{"compound": "platinum cadmium antimonide PtCdSb3", "space_group": "No. 107", "system": "sheet, 1-layer slab", "method": "DFT-LDA", "remark": "doubtful", "work function φ [eV]": 4.55}
{"compound": "TiIn", "space_group": "P-6m2", "system": "(11-20) surface, 4.6 Å film", "method": "DFT (PBE)", "work function φ [eV]": 3.90}
{"compound": "TaN (tantalum nitride)", "space_group": "No. 194", "system": "(10-10)-oriented surface, 7.5 Å thick film", "method": "DFT (PBEsol)", "work function φ [eV]": 4.40, "experiment": "TaN (phase not stated): work function = 4.3 eV (film, approximate, gate metal)"}
{"compound": "FeSb2 (iron diantimonide)", "space_group": "No. 58", "system": "(010)-oriented surface, 6.4 Å thick film", "method": "DFT (PBEsol)", "remark": "doubtful", "work function φ [eV]": 4.68}
{"compound": "NaCu4Sb2", "space_group": "R-3m", "system": "(11-20) surface, 6.4 Å film", "method": "DFT (PBE)", "work function φ [eV]": 3.90}
{"compound": "ReSTe (001) surface", "space_group": "No. 216", "system": "5.1 Å thick film", "method": "BLYP", "work function φ [eV]": 4.45}
{"compound": "Al2Cu intermetallic", "space_group": "No. 10", "system": "(001)-oriented surface, 13.1 Å thick film", "method": "DFT (PBEsol)", "work function φ [eV]": 4.26}
{"compound": "Nb2CS2", "system": "nitrogen on the carbon site (N_C) in a sheet, 25% N-doped", "method": "DFT (r2SCAN)", "work function φ [eV]": 5.75}
{"compound": "SrSi2 (strontium disilicide)", "system": "(001) film, thickness ≈ 8 Å", "method": "AM05", "work function φ [eV]": 3.25}
{"compound": "trigonal tellurium (0001) surface", "space_group": "No. 152", "system": "8.0 Å thick film", "method": "RPBE+D3", "work function φ [eV]": 4.64, "experiment": "Te (P3121): work function = 4.7 eV (polycrystal, preferred literature value)"}
{"compound": "NbMoO4", "system": "sheet", "method": "optB88-vdW", "work function φ [eV]": 7.81}
{"compound": "gallium aluminum antimonide Ga3AlSb4", "space_group": "No. 8", "system": "(010)-oriented surface, 6.5 Å thick film", "method": "DFT (PBEsol)", "work function φ [eV]": 4.67}
{"compound": "Co", "system": "(0001) film, about 14 Å thick, with Pd for the outermost Co", "method": "DFT (PBE)", "work function φ [eV]": 4.99}
{"compound": "cubic boron arsenide (110) surface", "space_group": "No. 216", "system": "5.1 Å thick film", "method": "DFT (PBE)", "work function φ [eV]": 5.50}
{"compound": "NbMo", "space_group": "Cmmm", "system": "(100) surface, 12.9 Å film", "method": "DFT (PBE)", "work function φ [eV]": 3.71}
{"compound": "Ta2N (ditantalum nitride)", "space_group": "No. 141", "system": "(110)-oriented surface, 4.6 Å thick film", "method": "optB86b-vdW", "work function φ [eV]": 4.05}
{"compound": "WC-type NbN", "space_group": "P-6m2", "system": "(11-20) surface, 5.9 Å film", "method": "rVV10", "work function φ [eV]": 4.33, "experiment": "NbN (phase not stated): work function = 3.92 eV"}
{"compound": "Sn3PtTe8", "space_group": "P-3m1", "system": "(10-10) surface, 11.1 Å film", "method": "DFT (PBE)", "work function φ [eV]": 4.89}
{"compound": "Nb (niobium)", "system": "(001) film, around 12 angstroms thick, outermost niobium swapped out for molybdenum", "method": "DFT (PBE)", "work function φ [eV]": 3.82}
{"compound": "NaTl (sodium thallide)", "system": "(001) film, thickness ≈ 8 Å", "method": "PBE+D3", "work function φ [eV]": 3.00}
{"compound": "Ti2SiGe3 (100) surface", "space_group": "No. 5", "system": "8.6 Å thick film", "method": "DFT (r2SCAN)", "work function φ [eV]": 4.26}
{"compound": "Au2AgSn intermetallic", "space_group": "No. 63", "system": "(001)-oriented surface, 4.9 Å thick film", "method": "DFT (r2SCAN)", "work function φ [eV]": 4.50}
{"compound": "rock-salt HfN", "space_group": "Fm-3m", "system": "(001) surface, 9.1 Å film", "method": "revPBE", "work function φ [eV]": 2.29, "experiment": "HfN (Fm-3m): work function = 3.7 eV"}
{"compound": "anti-CdI2-type dititanium oxide (10-10) surface", "system": "10.2 Å thick film", "method": "DFT (PBEsol)", "work function φ [eV]": 3.67}